Compound	Symmetry	System	Method	Remark	Result
Si(110), with one H on each top Si atom	-	etch step (*Si)(*SiH)2SiF + H2O(g) → (*SiH)2SiF(OH) + *SiH (H2O breaking the Si-Si back bond), 1.25 nm² cell	RPBE//r2SCAN+rVV10	r2SCAN+rVV10 missed its lab check on barriers; a higher saddle may lie on the way	reaction barrier measured from the adsorbed initial state 1.47 eV; transition-state energy relative to the separated reactants 1.48 eV; E_a,rev 1.65 eV
dissociative electron capture by NiS yielding Ni⁻ + S in the gas phase	-	-	CCSD(T)//ωB97X-D3(BJ)	not checked against measurements; some of this molecule's thresholds have a large triples correction	thermodynamic energy threshold E_thr at 0 K 2.29 eV
elementary step CH3C(C)C(C)CH3* + O* → CH3C(C)C(C)CH2* + OH* on Ru(10-11)	-	-	optB88-vdW//rev-vdW-DF2	not checked against measurements	energy change of the surface reaction, each species adsorbed on its own 0.74 eV
InGaZnO4 with an amorphous structure	-	O atom (neighbours Ga at 1.91 Å (which has 4 O), In at 2.08 Å (5 O), Zn at 2.19 Å (4 O), In at 2.38 Å (3 O); 2.98 Å from the defect) at an O vacancy holding one H (charge -1; as H on metal; the missing O was bonded to 3 In and 1 Zn; nearest metals In at 2.1 Å, Zn at 2.3 Å, In at 2.5 Å, In at 2.8 Å and Ga at 3.0 Å)	HSE06 ΔSCF on r2SCAN geometries	not checked against measurements; a learned potential made the glass; it may ionize in a larger cell; metals trap two of the electrons, and in HSE06 such forms are almost never as stable as charge +1; includes a lasting rearrangement of the glass; without the cell's charged background, about 0.2 eV higher per unit of positive charge	ΔE_B(O 1s) with respect to the pristine-film O average 0.59 eV
tetragonal (P42/nmc) ZrO2 with Ag on 6.25% of the cation sites and compensating vacancies on 4.69% of the O sites	-	stress-free, one quasi-random Zr30Ag2O61 cell	r²SCAN	not checked against measurements; the tetragonal cell is distorted, and is tetragonal only on average	shortest cell edge in the pseudocubic setting 5.125 Å; intermediate axis length of the pseudocubic unit cell 5.126 Å; longest pseudocubic lattice parameter 5.194 Å
ZnF2 (110)	-	reaction Zn* + F* + Zn(C2H5)2(g) → Zn(C2H5)* + ZnF(C2H5)(g) at a top Zn atom (originally bonded to 5 F), surface unit cell of 1.65 nm²	HSE06-D3(BJ)//r2SCAN+rVV10	not checked against measurements; a state may be metastable	reaction energy of ligand uptake 0.87 eV
the reaction SiBr2CH3* → SiBrCH3* + Br* on W(110)	-	-	harmonic transition-state theory on r2SCAN+rVV10//rev-vdW-DF2	the same calculation in rev-vdW-DF2 missed its lab check on barriers; further bonds break past the saddle	log10 k_f(200 °C) in s⁻¹ -7.6; log10 k_f(300 °C) in s⁻¹ -3.9; log10 k_f(400 °C) in s⁻¹ -1.3
reactant complex of the gas-phase oxidative addition Ir(C2H4)Cp + H2O → IrH(C2H4)Cp(OH)	-	multiplicity = 1	ωB97X-D3(BJ)	-	r_O–H (bond cleaved in the reaction) 0.97 Å; O–H Mayer BO (bond cleaved in the reaction) 0.96; Ir–O separation for the bond created by the reaction 2.22 Å; MBO of the Ir–O bond that forms in the reaction 0.32; Ir–H separation for the bond created by the reaction 2.64 Å; MBO of the Ir–H bond that forms in the reaction 0.00
fluorinated bixbyite In2O3(111), with 3.4 F per nm²	-	ligand transfer F* + Al(CH3)3 → CH3* + AlF(CH3)2, which hands CH3 to a top In atom (originally bonded to 3 O and 3 F), 1.78 nm² cell	r2SCAN+rVV10	not checked against measurements	E_ads of the reactant prior to reaction (more negative = stronger binding) -1.78 eV; ΔE (separated reactants → separated products) -0.09 eV; ΔE from separated reactants to adsorbed products, prior to desorption -2.64 eV; reaction energy of the product desorption step 2.55 eV
polar orthorhombic (Pca21) HfO2 with Be on 6.25% of the cation sites and compensating vacancies on 3.12% of the O sites	-	stress-free, one quasi-random Hf30Be2O62 cell	LDA	not checked against measurements	mean optical dielectric constant 4.98
the reaction CCHCHCCHO* → CCHCHC* + HCO* on Ir(111)	-	-	RPBE//rev-vdW-DF2	-	transition-state energy relative to the adsorbed reactant 0.67 eV
Ru5Si3	#55	geometry optimized at the r²SCAN level, axis convention c < a < b	r2SCAN+SOC + Boltzmann transport with a constant mean free path	not checked against measurements	transverse orbital magnetoresistance Δρ/ρ at Bλ = 100 T nm (averaged over three axes) 2.3 %; transverse orbital magnetoresistance Δρ/ρ at Bλ = 1000 T nm (averaged over three axes) 62 %; orbital magnetoresistance with field parallel to current (average of three axes, B times mean free path = 100 T nm) 0.70 %; orbital magnetoresistance with field parallel to current (average of three axes, B times mean free path = 1000 T nm) 12 %
reaction [Sn(OH)4(H2O)2] + NO3⁻ + H⁺ ⇌ [Sn(NO3)(OH)3(H2O)2] + H2O in aqueous solution	-	ligand, in any protonation state: nitrate	DLPNO-CCSD(T)/CBS//B3LYP-D4 plus ωB97M-V/SMD solvation with no outer waters and a literature proton hydration energy	not checked against measurements, and ωB97M-V/SMD's mean absolute error on binding constants is 8.1 log units	common logarithm of the reaction equilibrium constant at 25 °C 2.2
gas-phase dissociation WMe6⁺ (rearranged) → WMe5 + CH3⁺	-	-	ωB97M-V//ωB97X-D3(BJ)	not checked against measurements	D(0 K) 5.38 eV
zb-AlN:Mg,Mo with Mg on 12.5% and Mo on 4.17% of cation sites	-	stress-free, Al40Mg6Mo2N48 SQS supercell, one configuration	r2SCAN+rVV10	-	Al effective coordination number 3.9; mean bond length around Al 1.891 Å; Mg effective coordination number 3.8; mean bond length around Mg 2.031 Å; Mo effective coordination number 3.9; mean bond length around Mo 1.864 Å
substitutional nitrogen impurity (N_O) in an amorphous oxide of Ga and Zn in the atomic ratio 5:1	-	site: O, original coordination: 3 Ga (1.84, 1.92, 1.96 Å), Fermi level: CBM, reference states: ½N2 and ½O2	DD-PBE0	a learned potential made the glass; not checked against measurements, and a related check on crystals missed; one site in one model	formation energy of the defect in the +1 charge state 7.23 eV; formation energy of the defect in the -1 charge state 2.90 eV
a-In-Ga-O (cation ratio In:Ga = 1:1)	-	O atom (of those within 4 Å) whose 1s level changes most at an O vacancy holding one H (charge -1; with two electrons trapped on metals)	r2SCAN ΔSCF	not checked against measurements; a learned potential made the glass; without the cell's charged background, about 0.2 eV higher per unit of positive charge; some sites may ionize in a larger cell; most sites are probably less stable than at charge +1	O 1s core-level shift (CLS) averaged over 10 sites and referenced to the mean O binding energy in the defect-free film -0.49 eV; O 1s core-level shift (CLS) from the mean O 1s BE of the defect-free film, minimum across 10 sites -0.91 eV; maximum ΔE_B(O 1s) over 10 sites, referenced to the mean for O in the defect-free film 0.01 eV
OH adsorbed on Si0.5Ge0.5(100)-(2×1), with one Cl on each dimer atom	-	coverage 0.82 per nm², intact	r2SCAN+rVV10	one random arrangement of the alloy; a bond of the surface opens	E_def,surf 2.21 eV; deformation energy of the adsorbate 0.01 eV; E_int between the deformed adsorbate and surface -5.30 eV; dispersion component of the adsorption energy from the nonlocal correlation functional -0.13 eV; adsorption-induced change in zero-point energy 0.13 eV; highest harmonic wavenumber of the adsorbate 3628 cm^-1
clean platinum (111) surface	-	reaction Hf(NMe2)4 → Hf(NMe2)3* + NMe2* (Hf(NMe2)4 = tetrakis(dimethylamido)hafnium), cell footprint 1.07 nm², gas pressure set to 10 Pa	transition-state theory on r2SCAN+rVV10	this method missed its lab check on sticking probabilities; a higher saddle may lie on the way; crowded by its periodic images; its electronic state is in doubt; with estimated vibrations	log₁₀ of the Arrhenius prefactor for the surface reaction starting from the adsorbed state, in s⁻¹, at 250 °C 12.5; log10 of the forward rate constant from the adsorbed state (s⁻¹) at 250 °C 4.0
3R-MoS2	#160	Zr_Mo	HSE06	-	E_ZPL (electron capture, initial charge -1) 0.79 eV; relaxation energy for electron capture in charge state -1 0.02 eV; free-to-bound emission peak (radiative electron capture, initial q = -1) 0.77 eV; 300 K emission peak width (FWHM) for capture of a CBM electron by the -1 charge state 0.08 eV
Pca21-phase ZrO2 with tin on 3.12% of its cation sites and charge-uncompensated vacancies on 1.56% of its O sites	-	at zero stress, single quasirandom Zr31SnO63 supercell without domain walls, tensor axes: 1 long axis, 3 along P (P = 0 in fluorite)	PBEsol	not checked against measurements	piezoelectric coefficient d33 -2.0 pm/V; piezoelectric coefficient d31 -2.5 pm/V; piezoelectric coefficient d32 -3.8 pm/V; piezoelectric coefficient d15 -3.6 pm/V; piezoelectric coefficient d24 10.0 pm/V; clamped-film piezoelectric coefficient d33,f along c -4.04 pm/V
gas-phase dissociative electron attachment e⁻ + AlMe2(NHMe) → AlMe2⁻ + NHMe	-	-	ωB97M-V//ωB97X-D3(BJ)	not checked against measurements	thermodynamic energy threshold E_thr at 0 K 3.49 eV
polar orthorhombic (Pca21) HfO2 with Sn on 18.8% of the cation sites	-	stress-free, one quasi-random Hf26Sn6O64 cell	HSE06	not checked against measurements; uncertain, as one strain is very soft	arithmetic mean of the Voigt and Reuss bulk moduli 94 GPa; G_H 84 GPa
β-Ta2H	-	crystal structure from r²SCAN, cell edges a, b, c in order of increasing length	PBEsol	-	ballistic conductance per unit area across the (111) plane 0.863 ×10¹⁵ S/m²
HfO2(-111) (monoclinic, hydroxylated, 2.3 terminal OH nm⁻² + 2.3 bridging OH nm⁻²)	-	C atom (bonded to 3 H and C; one of 3 alike) of intact adsorbed AlEt3, 0.76 nm⁻² coverage	r2SCAN on r2SCAN+rVV10 geometries	a bond of the surface opens	ground-state q_Bader(C) 0.00 e; C Bader charge (core-hole state, incl. hole charge) -1.08 e; ΔN_Bader of the adsorbate (core-hole state minus ground state, overestimates charge transfer) 0.11; difference between the highest and lowest initial-state C 1s shifts of like atoms 0.36 eV
Al	Fm-3m	Ti-F pair (Ti on Al's site and F off-centre on a vacant Al site), 108-site supercell, 2.12 Å apart, on lattice sites 2.82 Å apart, sharing 2 host neighbours, F beside 2 Al	PBEsol on rescaled r2SCAN geometries	the same calculation in r2SCAN missed its lab check on indium's pairs in Cu and Ag; takes r2SCAN's k-mesh correction, which is too large for this functional; may include binding to the vacancy beside F; the interaction reaches far, so further shells and periodic images may matter	E_b (positive if bound) -0.118 eV
bilayer of MoSSe (Se-Mo-S from the bottom) on WSe2 with its upper layer shifted 5/6 of the cell's long diagonal from AbA AcA stacking	-	sites lettered from the bottom, anions in capitals, strained to a common lattice, AbA BaB is at 1/3	r2SCAN+rVV10	not checked against measurements	energy relative to AbA BaB stacking 49.63 meV per unit cell; d_int (distance between the layers' facing atomic planes) 3.644 Å; ΔV (top vacuum − bottom vacuum) -747.4 mV
AlN	P63mc	ordered alloy with Ca on 1 of 8 Al sites, wurtzite structure, neutral Al7CaN8 cell of symmetry Cm, in tension along [0001], other stresses relaxed	r²SCAN	the cell distorts with no load, and only one orientation of that was followed	true stress σ at a tensile strain of 12.2% 30.1 GPa; true stress σ at a tensile strain of 12.5% 30.3 GPa; true stress σ at a tensile strain of 12.8% 29.5 GPa
the gas-phase dissociative electron attachment e⁻ + pyridazine → C4H3N2 (SMILES [c]1ccnnc1) + H⁻	-	-	B2GP-PLYP-D3(BJ)//ωB97X-D3(BJ)	not checked against measurements	thermodynamic energy threshold E_thr at 0 K 4.26 eV
single Sb atom on freestanding 1T-PtSe2 monolayer with one Se vacancy in the top Se layer	-	relaxed adsorption geometry, approach from above	r2SCAN+rVV10	this method missed its lab check	Δz from the sheet mid-plane (positive upward) 1.54 Å
gas-phase dissociative electron attachment e⁻ + NHEt → NEt + H⁻	-	parent molecule: ethylaminyl radical	PBE0-D3(BJ)//ωB97X-D3(BJ)	not checked against measurements	thermodynamic energy threshold E_thr at 0 K 2.97 eV
attack of HF(aq) that breaks the Si–N bond of Si(NH2)2(OH)-N(SiH3)2 (a cluster representing silicon nitride)	-	3 additional explicit waters, etchant concentration 1 mol/L, associative mechanism, alternative to the lowest-energy path located	LC-ωPBE-D3(BJ)/SMD//B3LYP-D4	this method missed its lab check; ωB97M-V's Si-N barriers are far below those from measured etch rates	activation free energy at 25 °C (largest rise from the reactants or any earlier minimum) 87.6 kJ/mol